First-principles data

| Compound | Space group | Functional | Result |
|---|---|---|---|
| monoclinic NiWO4 | - | r2SCAN+U with the gap of HSE06, with independent particles | film's extinction coefficient k at 193 nm 1.46; film's refractive index n at 193 nm 2.17 |
| Ca3Ag4I10 | C2/m | r2SCAN with the gap of HSE06, with independent particles | film's extinction coefficient k at 193 nm 1.14; film's refractive index n at 193 nm 2.21 |
| AcI2 | I4/mmm | r2SCAN, with independent particles | film's extinction coefficient k at 193 nm 1.97; film's refractive index n at 193 nm 2.74 |
| Cu2ZnTi2Ta2O12 | P1 | r2SCAN+U with the gap of HSE06, with independent particles | film's extinction coefficient k at 193 nm 1.07; film's refractive index n at 193 nm 2.50 |
| CaSb2O4 | C2/m | r2SCAN with the gap of HSE06, with independent particles | film's extinction coefficient k at 193 nm 1.05; film's refractive index n at 193 nm 2.20 |
| MnGeN2 | Pna21 | r2SCAN with the gap of HSE06, with independent particles | film's extinction coefficient k at 193 nm 0.76; film's refractive index n at 193 nm 2.37 |
| LiIr2Ga2Sn intermetallic | P63/mmc | r2SCAN, with independent particles | film's extinction coefficient k at 193 nm 1.85; film's refractive index n at 193 nm 1.94; thickness for an optical density of 3 at 193 nm 57 nm |
| ScAg2In intermetallic | Fm-3m | r2SCAN, with independent particles | film's extinction coefficient k at 193 nm 1.64; film's refractive index n at 193 nm 1.08; thickness for an optical density of 3 at 193 nm 69 nm |
| copper tantalum selenide (CuTa4Se8) | F-43m | r2SCAN, with independent particles | film's extinction coefficient k at 193 nm 2.47; film's refractive index n at 193 nm 2.37; thickness for an optical density of 3 at 193 nm 42 nm |
| BaY2ReIrH12 | R3m | r2SCAN with the gap of HSE06, with independent particles | film's extinction coefficient k at 193 nm 1.26; film's refractive index n at 193 nm 2.67 |
| MnRuSn intermetallic | Cmcm | r2SCAN, with independent particles | film's extinction coefficient k at 193 nm 2.21; film's refractive index n at 193 nm 1.82; thickness for an optical density of 3 at 193 nm 48 nm |
| copper titanium oxide (CuTiO3) | Cm | r2SCAN+U with the gap of HSE06, with independent particles | film's extinction coefficient k at 193 nm 1.44; film's refractive index n at 193 nm 1.91 |